Calculated properties

Cd2Zn3S2Te3 (#160), biaxially strained by +1.6% in the (0001) plane by PET-OMat-S+D3(BJ) (machine-learned potential) → energy relative to the unstrained structure 4.047 meV/atom, average of the two in-plane principal stresses (tension taken as positive) 1.452 GPa
MgSiO3 (#12), biaxially strained by +2.4% in the (001) plane by DFT-r2SCAN → energy relative to the unstrained structure 10.52 meV/atom, average of the two in-plane principal stresses (tension taken as positive) 7.003 GPa
wurtzite ZnTe (#186), biaxially strained by +1.5% in the (10-10) plane by r2SCAN+D3(BJ) → energy relative to the unstrained structure 3.831 meV/atom, average of the two in-plane principal stresses (tension taken as positive) 1.437 GPa
Ga2AlAs3 (#119), biaxially strained by -1% in the (001) plane by N12 → energy relative to the unstrained structure 1.867 meV/atom, average of the two in-plane principal stresses (tension taken as positive) -1.212 GPa
Sb2O3 (#14), biaxially strained by -3.6% in the (010) plane by PET-OMat-S+D3(BJ) (machine-learned potential) → energy relative to the unstrained structure 14.62 meV/atom, average of the two in-plane principal stresses (tension taken as positive) -4.079 GPa
YSi2 (#191), +3.6% [1-100] uniaxial strain, lateral dimensions fixed by HISS (remark: doubtful) → energy relative to the unstrained structure 5.615 meV/atom
SiSe2 (#122), biaxially strained by +3.6% in the (001) plane by OFR2 → energy relative to the unstrained structure 3.708 meV/atom, average of the two in-plane principal stresses (tension taken as positive) 0.720 GPa
Sc2YAl2N5 (R3m), +3% biaxial strain in the (0001) plane by DFT-r2SCAN → energy relative to the unstrained structure 28.99 meV/atom, average of the two in-plane principal stresses (tension taken as positive) 13.66 GPa